compound & symmetry & system & theory & remark & result & expt. \\
\hline
V$_{6}$CrRu & P4/mmm & - & WC & - & density of states within about 0.4 eV of the Fermi level 1.053 states/eV per atom & - \\
tantala & Cmmm & Mo-on-Ta substitution, with 12.5% molybdenum & PBEsol & - & net spin moment of the cell 1 μB; largest spin moment on one atom 0.463 μB & - \\
Ti$_{2}$Pt$_{9}$In & P4/mmm & neutral Pt-site vacancy (site 4 of 4), 24 atoms per supercell & OFR2 & - & density of states within about 0.4 eV of the Fermi level 0.434 states/eV per atom & - \\
Nb$_{5}$In$_{2}$ & C2/m & - & MACE-MPA-0 (machine-learned potential) & - & bulk modulus 141 GPa & - \\
ordered Cs$_{0.75}$K$_{0.25}$AgF$_{3}$ & P422 & - & SevenNet-l3i5 (machine-learned potential) & - & transverse speed of sound in a polycrystal 1.319 km/s; elastic Debye temperature 167.7 K & - \\
fergusonite gadolinium tantalate & C2/c & Na-on-Ta substitution, site fraction 1/4 & HSE06 & - & calculated widest gap near the Fermi level 2.526 eV; net spin moment of the cell 24 μB; largest spin moment on one atom 6.849 μB & - \\
magnesium tetraboride & Pnma & As-on-B substitution (6-fold site), site fraction 1/32 & PBEsol & - & calculated gap between filled and empty levels 0.000 eV & - \\
TiW$_{2}$MoAl$_{12}$ & Pmm2 & - & HSE06 & - & density of states within about 0.4 eV of the Fermi level 0.288 states/eV per atom & - \\
Ca2Pd2Cu4P5 & I4/mmm & neutral Ca vacancy, 26-atom cell & PBEsol+DMFT & - & largest lasting moment of a d shell in the paramagnet 0.025 μB; largest instantaneous moment of a d shell 0.725 μB & - \\
(010)-oriented BTO surface & C2/c & t$_{film}$ = 10.8 Å & LDA & - & ionization potential 5.32 eV & - \\
V4Ru4Ir5 & I4/m & (100) surface, 9.7 Å film & r2SCAN & - & surface energy 3.31 J/m² & - \\
ordered BeSn$_{0.5}$Si$_{0.5}$Sb$_{2}$ & I$\bar{4}$ & - & PBEsol & - & volume 25.9 Å³ per atom & - \\
(100)-oriented WSi$_{2}$C$_{3}$ surface & Imm2 & t$_{film}$ = 4.6 Å & optB88-vdW & - & density of states within about 0.2 eV of the Fermi level 0.200 states/eV per atom & - \\
(100)-oriented ordered AgGaS$_{0.5}$Se$_{1.5}$ surface & C2 & t$_{film}$ = 5.4 Å & HISS & - & ionization potential 6.99 eV & - \\
Sr$_{2}$PdCuAs$_{2}$ & P$\bar{6}$m2 & neutral Cu on the Pd site, 24 atoms per supercell & v2-sregTM & - & density of states within about 0.4 eV of the Fermi level 0.182 states/eV per atom & - \\
GeSi$_{6}$C & Amm2 & neutral Si-site vacancy (next to 1 C), vs. pure elements, 64 atoms/cell & PBEsol & - & defect formation energy 1.60 eV & - \\
Ni5GaAs & P4/mmm & Si substituting for As, 1 in 4 & LDA & - & density of states within about 0.4 eV of the Fermi level 0.598 states/eV per atom & - \\
LaNi$_{4}$Cu & F$\bar{4}$3m & Ag-on-Cu substitution, site fraction 1/4 & PBEsol & - & lattice constant a 6.930 Å; mean distance from the doped site to its 16 nearest neighbours 2.927 Å; change in volume per atom 1.254 % & - \\
Gd2Si2O7 & C2/m & In substituting for Si, 1 in 6 & HSE06 & doubtful: it includes the strain energy of another functional's geometry & substitution energy 8.38 eV & - \\
tellurobismuthite (bismuth(III) telluride) & - & sheet, 3-layer slab & r²SCAN+rVV10 & - & electron affinity 4.44 eV & Bi2Te3 (R-3m): electron affinity = 5.2 eV \\
(001)-oriented Sr$_{3}$ZnIn surface & Cmcm & t$_{film}$ = 11.3 Å & r2SCAN & - & surface energy 0.52 J/m² & - \\
SrPdTe & P-6m2 & - & PBEsol & - & lowest optical phonon at the zone centre (negative if imaginary) 45.30 cm⁻¹ & - \\
ordered Hf$_{0.8}$Zr$_{0.2}$Co & P4/mmm & - & PBEsol & - & spin polarisation near the Fermi level -12.69 %; shear modulus (Hill average) 43.17 GPa; Young's modulus (Hill average) 118.3 GPa; elastic constant C11 195.7 GPa; elastic constant C12 114.5 GPa; elastic constant C13 135.6 GPa & - \\
(11$\bar{2}$0)-oriented Sr$_{2}$NiCu surface & R3m & t$_{film}$ = 8.3 Å & r2SCAN & - & density of states within about 0.2 eV of the Fermi level 0.693 states/eV per atom & - \\
UCdO4 & Cmmm & (010) surface, 10.6 Å film & HSE06 & - & electron affinity 3.92 eV & - \\
Ca2LaAg2Ge2 & - & (11-20) film, about 11 Å thick (on the ordered crystal's own axes), with Li for the outermost Ag & r2SCAN & - & calculated band gap 0.00 eV & - \\
ordered Sc$_{0.5}$Al$_{0.5}$N & R3m & - & B3LYP & - & calculated widest gap near the Fermi level 4.420 eV; calculated gap between filled and empty levels 4.420 eV & - \\
Ti$_{6}$C$_{5}$O & C2/m & - & PBEsol+DMFT & - & largest lasting moment of a d shell in the paramagnet 0.044 μB; largest instantaneous moment of a d shell 1.496 μB & - \\
CaY$_{2}$Au$_{2}$CuIn$_{3}$ & Amm2 & - & r2SCAN & - & lattice constant a 3.750 Å; lattice constant b 13.56 Å; lattice constant c 7.854 Å; density 8.478 g/cm³; mean distance to the nearest neighbour 2.876 Å; shortest distance between two atoms 2.705 Å & - \\
K$_{2}$Ag$_{2}$ZrS$_{4}$ & C2 & neutral S-site vacancy, vs. pure elements, 36 atoms/cell & HSE06 & doubtful: it includes the strain energy of another functional's geometry & defect formation energy 2.84 eV & - \\
MgCu$_{2}$GeTe$_{4}$ & I$\bar{4}$2m & Ag-on-Cu substitution, site fraction 1/10 & PBEsol & - & substitution energy 0.08 eV & - \\
Pt$_{7}$Sb & Fm$\bar{3}$m & neutral Pt-site vacancy (next to 12 Pt), 32 atoms per supercell & r2SCAN & - & density of states within about 0.4 eV of the Fermi level 0.935 states/eV per atom & - \\